| crystal | symmetry | system | method | remark | result |
|---|---|---|---|---|---|
| SrCaSn | Pnma | interstitial Ca | r2SCAN with HSE06 band edges | further charges may be stable | charge-state transition level (+2/+1) referenced to the VBM 0.64 eV; charge-state transition level (+2/+1) under the CBM 0.03 eV; charge-state transition level (+1/0) referenced to the VBM 0.66 eV; donor ionization energy (+1/0) 0.01 eV |
| Ga3O3(PO4) | R3m | F on O's site, site 9b at 0.21 0.79 0.77 | r2SCAN with HSE06 band edges | - | charge-state transition level (+1/0) referenced to the VBM 4.86 eV; donor ionization energy (+1/0) 0.58 eV; acceptor ionization energy (0/−1) 4.86 eV; charge-state transition level (0/−1) under the CBM 0.57 eV |